Compound, Case, Method, Remark, Result
gaseous MoO2(NMe2), name: (dimethylamido)dioxomolybdenum, ωB97M-V//ωB97X-D3(BJ), -, cation relaxation energy (E_relaxed − E_neutral geometry) -0.32 eV; energy change of the anion on relaxation from the neutral geometry -0.14 eV
gaseous ZrI3, name: zirconium triiodide, ωB97M-V//ωB97X-D3(BJ), -, cation relaxation energy (E_relaxed − E_neutral geometry) -0.10 eV
gaseous Ir(OMe)3, name: trimethoxoiridium, ωB97M-V//ωB97X-D3(BJ), -, cation relaxation energy (E_relaxed − E_neutral geometry) -0.46 eV; energy change of the anion on relaxation from the neutral geometry -1.07 eV
gaseous HfClBr, name: bromochlorohafnium, ωB97M-V//ωB97X-D3(BJ), spin-contaminated, cation relaxation energy (E_relaxed − E_neutral geometry) -0.59 eV; energy change of the anion on relaxation from the neutral geometry -0.08 eV
gaseous GaCpMe, name: (cyclopentadienyl)(methyl)gallium, ωB97M-V//ωB97X-D3(BJ), -, cation relaxation energy (E_relaxed − E_neutral geometry) -1.62 eV; anion energy change on relaxation from the neutral geometry (with rearrangement) -0.80 eV
gaseous Zr(NMe2)4, name: tetrakis(dimethylamido)zirconium (TDMAZ), ωB97M-V//ωB97X-D3(BJ), -, cation relaxation energy (E_relaxed − E_neutral geometry) -0.78 eV
gaseous WCl5(NHMe2), name: pentachloro(dimethylamine)tungsten, ωB97M-V//ωB97X-D3(BJ), -, cation relaxation energy (E_relaxed − E_neutral geometry) -0.21 eV; energy change of the anion on relaxation from the neutral geometry -0.27 eV
gaseous Cu(NMe2), name: (dimethylamido)copper, ωB97M-V//ωB97X-D3(BJ), a structure keeps a stray imaginary mode, cation relaxation energy (E_relaxed − E_neutral geometry) -0.27 eV
gaseous NiF(dmamp), name: (1-dimethylamino-2-methyl-2-propoxo)fluoronickel, ωB97M-V//ωB97X-D3(BJ), spin-contaminated, cation relaxation energy (E_relaxed − E_neutral geometry) -0.60 eV
gaseous AsH(OMe), name: hydrido(methoxo)arsenic, ωB97M-V//ωB97X-D3(BJ), -, cation relaxation energy (E_relaxed − E_neutral geometry) -0.24 eV; energy change of the anion on relaxation from the neutral geometry -0.24 eV
gaseous BCl(OtBu), name: (tert-butoxo)chloroboron, ωB97M-V//ωB97X-D3(BJ), -, "cation relaxation energy (E_relaxed − E_neutral geometry) -1.82 eV; E_anion(relaxed, weakly bound fragments) − E_anion(neutral geometry) -1.00 eV"
gaseous NbF5(CO), name: carbonylpentafluoroniobium, ωB97M-V//ωB97X-D3(BJ), -, ΔE for cation relaxation from the neutral equilibrium structure to a rearranged structure -2.51 eV; energy change of the anion on relaxation from the neutral geometry -1.09 eV
gaseous WOI, name: iodooxotungsten, ωB97M-V//ωB97X-D3(BJ), -, cation relaxation energy (E_relaxed − E_neutral geometry) -0.44 eV
gaseous PCl, name: phosphorus monochloride, ωB97M-V//ωB97X-D3(BJ), -, cation relaxation energy (E_relaxed − E_neutral geometry) -0.16 eV; energy change of the anion on relaxation from the neutral geometry -0.15 eV
gaseous Si(NCO)2, name: bis(isocyanato)silicon, ωB97M-V//ωB97X-D3(BJ), -, cation relaxation energy (E_relaxed − E_neutral geometry) -0.54 eV; energy change of the anion on relaxation from the neutral geometry -0.27 eV
gaseous HfEtCl, name: chloro(ethyl)hafnium, ωB97M-V//ωB97X-D3(BJ), the spin-orbit correction may lower a closed shell slightly too much, ΔE for cation relaxation from the neutral equilibrium structure to a rearranged structure -0.55 eV; energy change of the anion on relaxation from the neutral geometry -0.08 eV
gaseous IrCl3, name: iridium trichloride, ωB97M-V//ωB97X-D3(BJ), a ground state's spin is unsure, cation relaxation energy (E_relaxed − E_neutral geometry) -0.17 eV; energy change of the anion on relaxation from the neutral geometry -0.33 eV
gaseous Co(OH)2, name: dihydroxocobalt, ωB97M-V//ωB97X-D3(BJ), -, cation relaxation energy (E_relaxed − E_neutral geometry) -0.35 eV; energy change of the anion on relaxation from the neutral geometry -0.23 eV
gaseous GaCl(PH3), name: chloro(phosphine)gallium, ωB97M-V//ωB97X-D3(BJ), -, cation relaxation energy (E_relaxed − E_neutral geometry) -0.81 eV; energy change of the anion on relaxation from the neutral geometry -0.13 eV
gaseous NiHBr, name: bromohydridonickel, ωB97M-V//ωB97X-D3(BJ), -, ΔE for cation relaxation from the neutral equilibrium structure to a rearranged structure -2.30 eV; energy change of the anion on relaxation from the neutral geometry -0.24 eV
gaseous BMe2(SiCl3), name: dimethyl(trichlorosilyl)borane, ωB97M-V//ωB97X-D3(BJ), -, cation relaxation energy (E_relaxed − E_neutral geometry) -0.86 eV; energy change of the anion on relaxation from the neutral geometry -0.63 eV
gaseous Zn(CH2Ph)Cl, name: (benzyl)chlorozinc, ωB97M-V//ωB97X-D3(BJ), -, cation relaxation energy (E_relaxed − E_neutral geometry) -0.28 eV
gaseous n-C5H12, name: pentane, ωB97M-V//ωB97X-D3(BJ), -, cation relaxation energy (E_relaxed − E_neutral geometry) -0.92 eV
gaseous PbS2, name: lead disulfide, ωB97M-V//ωB97X-D3(BJ), -, cation relaxation energy (E_relaxed − E_neutral geometry) -0.11 eV; energy change of the anion on relaxation from the neutral geometry -1.31 eV
gaseous Ta(NtBu)H3, name: (tert-butylimido)trihydridotantalum, ωB97M-V//ωB97X-D3(BJ), -, ΔE for cation relaxation from the neutral equilibrium structure to a rearranged structure -1.66 eV; energy change of the anion on relaxation from the neutral geometry -0.21 eV
gaseous IrHF3, name: trifluorohydridoiridium, ωB97M-V//ωB97X-D3(BJ), spin-contaminated, cation relaxation energy (E_relaxed − E_neutral geometry) -0.92 eV
gaseous SiCl3(OCH2CF3), "name: trichloro(2,2,2-trifluoroethoxy)silane", ωB97M-V//ωB97X-D3(BJ), -, cation relaxation energy (E_relaxed − E_neutral geometry) -0.83 eV
gaseous c-C4H2F6, "name: 1,1,2,2,3,3-hexafluorocyclobutane", ωB97M-V//ωB97X-D3(BJ), -, ΔE for cation relaxation from the neutral equilibrium structure to a rearranged structure -1.16 eV
gaseous GeH2(NMe2), name: (dimethylamido)dihydridogermanium, ωB97M-V//ωB97X-D3(BJ), -, cation relaxation energy (E_relaxed − E_neutral geometry) -0.89 eV; energy change of the anion on relaxation from the neutral geometry -0.72 eV
gaseous GeEt4, name: tetraethylgermane, ωB97M-V//ωB97X-D3(BJ), -, cation relaxation energy (E_relaxed − E_neutral geometry) -0.93 eV
gaseous CrOF, name: fluorooxochromium, ωB97M-V//ωB97X-D3(BJ), spin-contaminated, cation relaxation energy (E_relaxed − E_neutral geometry) -0.24 eV
gaseous GeMe2, name: dimethylgermanium, ωB97M-V//ωB97X-D3(BJ), a structure keeps a stray imaginary mode, cation relaxation energy (E_relaxed − E_neutral geometry) -0.43 eV; energy change of the anion on relaxation from the neutral geometry -0.06 eV